Hf2TiSi2 [C2/m]
functional: r²SCAN
mean distance from Si to its 9 nearest neighbours: 2.713 Å